Calculated properties

loss of H⁺ from [Mn(C₂H₃N₃)(H₂O)₅]²⁺ to form [Mn(C₂H₂N₃)(H₂O)₅]⁺ in aqueous solution, ligand, in any protonation state: 1,2,4-triazole by ωB97M-V/C-PCM//B3LYP-D4 with no outer waters and a literature proton hydration energy (remark: the same calculation in ωB97M-V/SMD missed its lab check) -> negative base-10 logarithm of the acid dissociation constant at 25 °C 4.6
SO2 adsorbed on β-Si3N4(0001) with 6.0 NH2 and 6.0 NH per nm², coverage 0.67 per nm², intact by HSE06-D3//r2SCAN+rVV10 (remark: not checked against measurements) -> adsorption energy (negative if bound) -0.69 eV